tetragonal BaCa2PBi (space group #99)
functional: GGA-PBEsol
electron effective mass: 0.19 m_e

trigonal BaBiPO6 (space group #149)
functional: MS-PBEl
electron effective mass: 0.50 m_e

orthorhombic Ca2HgF6 (space group #71)
functional: GGA-PBEsol
electron effective mass: 0.67 m_e

MgCd6O7 (space group Imm2)
functional: r2SCAN+D4
electron effective mass: 0.10 m_e

Hg5Se2Te3 (space group I-4m2)
functional: MVS
electron effective mass: 0.06 m_e

monoclinic Cs3RbPb4Br12 (space group #6)
functional: r2SCAN-L
electron effective mass: 0.72 m_e

InGaAlN3 (space group Cm)
functional: TM
electron effective mass: 0.16 m_e

monoclinic CsRb2NbSe3Te (space group #8)
functional: HSE
electron effective mass: 1.11 m_e

tetragonal La2ZnO4 (space group #139)
functional: HSE
electron effective mass: 0.35 m_e

monoclinic MgBiSe2Br (space group #12)
functional: mTASK
electron effective mass: 0.41 m_e

monoclinic Cu2InAlO4 (space group #12)
functional: r2SCAN-L
electron effective mass: 0.54 m_e

trigonal In2Ga3AlP6 (space group #156)
functional: GGA-PBEsol
electron effective mass: 0.17 m_e

monoclinic Ga2Al2B2Sb3P3 (space group #5)
functional: r²SCAN
remark: doubtful
electron effective mass: 0.30 m_e

BaCaSe6 (space group Amm2)
functional: r²SCAN
remark: doubtful: the gap is so narrow that the bands may be inverted
electron effective mass: 0.20 m_e

rhombohedral CaSrBiAsO6 (space group #146)
functional: GGA-PBEsol
electron effective mass: 0.51 m_e

Ca3NF3 (space group P21/m)
functional: GLLB-SC
electron effective mass: 0.56 m_e

rhombohedral NaBa2TlI6 (space group #146)
functional: GGA-PBEsol
remark: doubtful
electron effective mass: 1.00 m_e

tetragonal K2MgCdSb2 (space group #115)
functional: WC
electron effective mass: 0.12 m_e

Rb2KTeH (space group P4/mmm)
functional: r²SCAN
electron effective mass: 0.45 m_e

trigonal K2Ta2SeS3 (space group #156)
functional: SCAN+rVV10
electron effective mass: 0.77 m_e

rhombohedral Al4PAs2Sb (space group #160)
functional: GGA-PBEsol
electron effective mass: 0.33 m_e

tetragonal BSi2P (space group #122)
functional: GGA-PBEsol
remark: doubtful: the gap is so narrow that the bands may be inverted
electron effective mass: 0.29 m_e

trigonal KPS2 (space group #164)
functional: DFT-LDA
electron effective mass: 0.21 m_e

monoclinic SrAlSiP3 (space group #4)
functional: r²SCAN
electron effective mass: 0.67 m_e

orthorhombic calcium metatantalate (CaTa2O6) (space group #44)
functional: r²SCAN
electron effective mass: 0.67 m_e

trigonal HgZn5S5Se (space group #156)
functional: GGA-PBEsol
electron effective mass: 0.13 m_e

tetragonal CuTlGeS4 (space group #82)
functional: GGA-PBEsol
electron effective mass: 0.13 m_e

rhombohedral CuAgS2C2O6F6 (space group #146)
functional: PBEsol+D3
electron effective mass: 1.10 m_e

monoclinic Li2SiS3 (space group #9)
functional: DFT-LDA
electron effective mass: 0.48 m_e

monoclinic Mg2PbSnSe4 (space group #10)
functional: TASK
remark: doubtful
electron effective mass: 0.29 m_e

monoclinic Al4PAs3 (space group #6)
functional: DFT-LDA
remark: doubtful
electron effective mass: 0.31 m_e

orthorhombic AuAlSSe (space group #24)
functional: SG4
electron effective mass: 0.14 m_e